r²SCAN with semicore states run on amorphous Ga-Zn oxide (Ga:Zn = 2:1), O atom (bonded to 2 Ga and 1 Zn at 1.82 to 1.98 Å) (the higher in coupling of 2 such), defect-free, quenched sample 8 (remark: such values missed their lab check; a learned potential made the glass) finished: C_Q(¹⁷O) = 6.00 MHz
HSE06 on r²SCAN geometries run on amorphous In-Zn-O with In:Zn = 2:1, O atom (bonded to 4 In; 2.28 Å from the defect) at an O vacancy (charge +2; the missing O was bonded to 4 In; nearest metals In at 2.1 Å, In at 2.3 Å, In at 2.5 Å, In at 2.6 Å and In at 3.3 Å) (remark: such values missed their lab check; a learned potential made the glass) finished: C_Q(¹⁷O) = 2.94 MHz
r2SCAN meta-GGA run on amorphous In-Ga-O with In:Ga = 1:2, O atom (bonded to 2 In and 1 Ga; 3.30 Å from the defect) at an O vacancy (charge +2; the missing O was bonded to 1 In and 2 Ga; nearest metals Ga at 2.0 Å, Ga at 2.3 Å, In at 2.5 Å, Ga at 2.9 Å and Ga at 3.1 Å) (remark: such values missed their lab check; a learned potential made the glass) finished: C_Q(¹⁷O) = 4.30 MHz, quadrupolar asymmetry parameter ηQ = 0.57
r2SCAN meta-GGA run on amorphous 2:1:2 indium-gallium-zinc oxide, O atom (bonded to 2 In, 1 Ga and 1 Zn; 2.97 Å from the defect) at an O vacancy holding one H (charge -1; as H on metal; the missing O was bonded to 2 In and 2 Zn; nearest metals In at 2.0 Å, Zn at 2.0 Å, In at 2.1 Å, Zn at 2.3 Å and Ga at 3.4 Å) (remark: such values missed their lab check; a learned potential made the glass; it may ionize in a larger cell; metals trap two of the electrons, and in HSE06 such forms are almost never as stable as charge +1) finished: C_Q(¹⁷O) = 1.71 MHz, quadrupolar asymmetry parameter ηQ = 0.73
r2SCAN meta-GGA run on glassy In2O3, O atom (bonded to 4 In; 2.88 Å from the defect) at an O vacancy (charge +2; the missing O was bonded to 3 In; nearest metals In at 2.1 Å, In at 2.2 Å, In at 2.4 Å, In at 2.8 Å and In at 3.3 Å) (remark: such values missed their lab check; a learned potential made the glass) finished: C_Q(¹⁷O) = 2.61 MHz, quadrupolar asymmetry parameter ηQ = 0.71
LAK on r²SCAN geometries run on amorphous In-Ga oxide (In:Ga = 2:1), O atom (bonded to 4 In; 3.84 Å from the defect) at interstitial H (charge -1; as H on metal; nearest metals In at 1.9 Å, In at 1.9 Å, Ga at 2.6 Å, In at 3.2 Å and Ga at 3.3 Å) (remark: such values missed their lab check; a learned potential made the glass; usually not the lowest form at this charge; includes a lasting rearrangement of the glass) finished: C_Q(¹⁷O) = 1.88 MHz
r2SCAN meta-GGA run on amorphous In-Zn-O with In:Zn = 1:5, O atom (bonded to 1 In and 2 Zn; 3.16 Å from the defect) at an O vacancy holding one H (charge -1; as H on metal; the missing O was bonded to 2 In and 2 Zn; nearest metals Zn at 1.8 Å, Zn at 2.0 Å, In at 2.3 Å, In at 2.7 Å and Zn at 3.4 Å) (remark: such values missed their lab check; a learned potential made the glass; it may ionize in a larger cell; metals trap two of the electrons, and in HSE06 such forms are almost never as stable as charge +1) finished: C_Q(¹⁷O) = 3.10 MHz, quadrupolar asymmetry parameter ηQ = 0.83
r2SCAN meta-GGA run on amorphous Ga-Zn-O with Ga:Zn = 1:2, O atom (bonded to 2 Ga and 1 Zn; 3.20 Å from the defect) at interstitial H (charge +1; as a hydroxyl; nearest metals Ga at 2.3 Å, Zn at 2.4 Å, Ga at 2.4 Å, Ga at 2.6 Å and Zn at 2.7 Å) (remark: such values missed their lab check; a learned potential made the glass) finished: C_Q(¹⁷O) = 5.33 MHz, quadrupolar asymmetry parameter ηQ = 0.31
r2SCAN meta-GGA run on amorphous In-Ga oxide (In:Ga = 1:5), O atom (bonded to 3 Ga; 2.90 Å from the defect) at an O vacancy holding one H (charge +1; as H on metal; the missing O was bonded to 1 In and 2 Ga; nearest metals Ga at 1.6 Å, Ga at 2.0 Å, In at 2.5 Å, Ga at 3.3 Å and Ga at 3.6 Å) (remark: such values missed their lab check; a learned potential made the glass) finished: C_Q(¹⁷O) = 5.80 MHz, quadrupolar asymmetry parameter ηQ = 0.16
HSE06 on r²SCAN geometries run on a-InGaZnO4 at a low density of 4.75 g/cm³, O atom (bonded to 3 In; 3.33 Å from the defect) at an O vacancy holding one H (charge -1; as H on metal; the missing O was bonded to 2 In, 1 Ga and 1 Zn; nearest metals In at 1.7 Å, Ga at 2.0 Å, In at 2.4 Å, Zn at 2.7 Å and Zn at 3.4 Å) (remark: such values missed their lab check; a learned potential made the glass; it may ionize in a larger cell; metals trap two of the electrons, and in HSE06 such forms are almost never as stable as charge +1) finished: C_Q(¹⁷O) = 5.79 MHz
LAK on r²SCAN geometries run on amorphous Ga-Zn-O with Ga:Zn = 5:1, O atom (bonded to 2 Ga and 1 Zn at 1.85 to 1.89 Å), melt-quench model no. 8, without defects (remark: such values missed their lab check; a learned potential made the glass) finished: C_Q(¹⁷O) = 5.82 MHz
LAK on r²SCAN geometries run on amorphous 3:2:1 indium-gallium-zinc oxide, O atom (of a hydroxyl; neighbours Ga at 1.86 Å (which has 4 O), In at 2.19 Å (6 O); H at 0.995 Å; 1.0 Å from the defect) at interstitial H (charge +1; as a hydroxyl; nearest metals Ga at 2.5 Å, In at 2.7 Å, Zn at 2.8 Å, Ga at 3.1 Å and In at 3.1 Å) (remark: such values missed their lab check; a learned potential made the glass; includes a lasting rearrangement of the glass; the sign means little, as η is near 1) finished: C_Q(¹⁷O) = 5.63 MHz, quadrupolar asymmetry parameter ηQ = 0.92
HSE06 on r²SCAN geometries run on amorphous 1:2:1 indium-gallium-zinc oxide, O atom (bonded to 3 In; 3.12 Å from the defect) at an O vacancy holding two H (charge 0; as two H on metals; the missing O was bonded to 2 In, 1 Ga and 1 Zn; nearest metals Zn at 2.1 Å, In at 2.2 Å, Ga at 2.3 Å, In at 2.4 Å and In at 3.3 Å) (remark: such values missed their lab check; a learned potential made the glass) finished: C_Q(¹⁷O) = 4.93 MHz
LAK on r²SCAN geometries run on amorphous In-Ga-Zn oxide (In:Ga:Zn = 2:1:3), O atom (bonded to 1 In, 1 Ga and 2 Zn at 1.87 to 2.31 Å), defect-free, quenched sample 4 (remark: such values missed their lab check; a learned potential made the glass; the sign means little, as η is near 1) finished: C_Q(¹⁷O) = -2.69 MHz
LAK on r²SCAN geometries run on amorphous Ga2O3, O atom (bonded to 3 Ga at 1.84 to 2.17 Å), defect-free, quenched sample 8 (remark: such values missed their lab check; a learned potential made the glass) finished: C_Q(¹⁷O) = 4.83 MHz
LAK on r²SCAN geometries run on amorphous In-Zn oxide (In:Zn = 1:2), O atom (bonded to 2 In and 2 Zn; 3.19 Å from the defect) at interstitial H (charge -1; as H on metal; nearest metals Zn at 1.7 Å, Zn at 1.8 Å, In at 2.9 Å, Zn at 3.0 Å and Zn at 3.2 Å) (remark: such values missed their lab check; a learned potential made the glass; usually not the lowest form at this charge) finished: C_Q(¹⁷O) = -2.33 MHz